CaO₁₂Pu₃Tl₄ (space group Im3̄m) was studied in r2SCAN+U, where its Tl 6s electron count per atom (filled states) equals 1.8, its centroid of the occupied Tl 6s PDOS (E_VBM = 0) equals -2.92 eV, its Tl 6p electron count per atom (filled states) equals 0.5, its centroid of the occupied Tl 6p PDOS (E_VBM = 0) equals -3.10 eV, its Pu 6d electron count per atom (filled states) equals 1.7 and its centroid of the occupied Pu 6d PDOS (E_VBM = 0) equals -4.16 eV.
Within r²SCAN, Ge₄Pd₂Y₃ (space group C2/m) is found to have an Y 4d electron count per atom (filled states) of 1.9, a mean energy of the filled yttrium 4d states measured from the Fermi level of -2.42 eV, a Pd 4d electron count per atom (filled states) of 9.3, a mean energy of the filled palladium 4d states measured from the Fermi level of -3.56 eV, a Ge 4s electron count per atom (filled states) of 1.3 and a mean energy of the filled germanium 4s states measured from the Fermi level of -8.90 eV.
Within r²SCAN, Fe₄SbZr (space group F4̄3m) is found to have a Zr 4d electron count per atom (filled states) of 3.3, a mean energy of the filled zirconium 4d states measured from the Fermi level of -2.54 eV, a Fe 3d electron count per atom (filled states) of 6.8, a mean energy of the filled iron 3d states measured from the Fermi level of -2.50 eV, a Sb 5s electron count per atom (filled states) of 1.6 and a mean energy of the filled antimony 5s states measured from the Fermi level of -10.68 eV.
Within r²SCAN, NaSb₂F₇·H₂O (space group P2₁/c) is found to have a H 1s electron count per atom (filled states) of 0.3, a centroid of the occupied H 1s PDOS (E_VBM = 0) of -6.79 eV, a F 2p electron count per atom (filled states) of 5.6 and a centroid of the occupied F 2p PDOS (E_VBM = 0) of -3.28 eV.
Ag₄Mg₃Y (space group P4/mmm) was studied in r²SCAN, where its Y 4d electron count per atom (filled states) equals 2.5, its mean energy of the filled yttrium 4d states measured from the Fermi level equals -2.03 eV, its Ag 4d electron count per atom (filled states) equals 9.8 and its mean energy of the filled silver 4d states measured from the Fermi level equals -5.27 eV.
Within r2SCAN+U, Cl₄F₂K₂Mn (space group C2/m) is found to have a F 2p electron count per atom (filled states) of 5.6 and a centroid of the occupied F 2p PDOS (E_VBM = 0) of -3.14 eV.
Within r²SCAN, Na₂O₁₂P₄Pb (space group P4/nbm) is found to have a Pb 6s electron count per atom (filled states) of 1.9, a centroid of the occupied Pb 6s PDOS (E_VBM = 0) of -4.17 eV, a Pb 6p electron count per atom (filled states) of 0.8, a centroid of the occupied Pb 6p PDOS (E_VBM = 0) of -4.01 eV, a P 3p electron count per atom (filled states) of 1.2 and a centroid of the occupied P 3p PDOS (E_VBM = 0) of -5.81 eV.
Within r2SCAN+U, H₂NaNpO₄ (space group P2₁2₁2₁) is found to have a Np 6d electron count per atom (filled states) of 1.6, a centroid of the occupied Np 6d PDOS (E_VBM = 0) of -3.89 eV, a Np 5f electron count per atom (filled states) of 3.7, a centroid of the occupied Np 5f PDOS (E_VBM = 0) of -1.22 eV, an O 2p electron count per atom (filled states) of 4.7 and a centroid of the occupied O 2p PDOS (E_VBM = 0) of -3.11 eV.
Within r²SCAN, Ag₂Au₂Sr₇ (space group Imm2) is found to have an Ag 4d electron count per atom (filled states) of 9.9, a mean energy of the filled silver 4d states measured from the Fermi level of -5.02 eV, an Au 5d electron count per atom (filled states) of 9.9 and a mean energy of the filled gold 5d states measured from the Fermi level of -4.65 eV.
Within r²SCAN, V3GaC (space group Cmcm) is found to have a C 2p electron count per atom (filled states) of 3.3 and a mean energy of the filled carbon 2p states measured from the Fermi level of -4.52 eV.
Within r²SCAN, AcO₄Rb₂Y (space group P2/m) is found to have an Ac 5f electron count per atom (filled states) of 0.5, a centroid of the occupied Ac 5f PDOS (E_VBM = 0) of -1.35 eV, an O 2p electron count per atom (filled states) of 5.0 and a centroid of the occupied O 2p PDOS (E_VBM = 0) of -1.40 eV.
Rb2BrClF8 (space group Immm) was studied in r²SCAN, where its Rb 4p electron count per atom (filled states) equals 6.0, its centroid of the occupied Rb 4p PDOS (E_VBM = 0) equals -8.21 eV, its Br 4p electron count per atom (filled states) equals 3.3, its centroid of the occupied Br 4p PDOS (E_VBM = 0) equals -3.93 eV, its Cl 3p electron count per atom (filled states) equals 3.5 and its centroid of the occupied Cl 3p PDOS (E_VBM = 0) equals -4.92 eV.
Within r²SCAN, Ga₄PtRh (space group P4/mmm) is found to have a Rh 4d electron count per atom (filled states) of 8.4, a mean energy of the filled rhodium 4d states measured from the Fermi level of -2.80 eV, a Pt 5d electron count per atom (filled states) of 8.9, a mean energy of the filled platinum 5d states measured from the Fermi level of -4.02 eV, a Ga 4s electron count per atom (filled states) of 1.1 and a mean energy of the filled gallium 4s states measured from the Fermi level of -6.85 eV.
Within r²SCAN, Ag₃CuMg₄ (space group P4/mmm) is found to have a Cu 3d electron count per atom (filled states) of 9.9, a mean energy of the filled copper 3d states measured from the Fermi level of -3.08 eV, an Ag 4d electron count per atom (filled states) of 9.9 and a mean energy of the filled silver 4d states measured from the Fermi level of -5.42 eV.
Fr₂PtSb (space group Amm2) was studied in r2SCAN+rVV10, where its Pt 5d electron count per atom (filled states) equals 9.3, its mean energy of the filled platinum 5d states measured from the Fermi level equals -2.37 eV, its Sb 5s electron count per atom (filled states) equals 1.7, its mean energy of the filled antimony 5s states measured from the Fermi level equals -9.06 eV, its Sb 5p electron count per atom (filled states) equals 4.0 and its mean energy of the filled antimony 5p states measured from the Fermi level equals -2.04 eV.
Within r²SCAN, AuMn₂PtSb₂ (space group R3m) is found to have a Mn 3d electron count per atom (filled states) of 5.4, a mean energy of the filled manganese 3d states measured from the Fermi level of -3.54 eV, a Pt 5d electron count per atom (filled states) of 9.1, a mean energy of the filled platinum 5d states measured from the Fermi level of -4.05 eV, an Au 5d electron count per atom (filled states) of 9.6 and a mean energy of the filled gold 5d states measured from the Fermi level of -5.80 eV.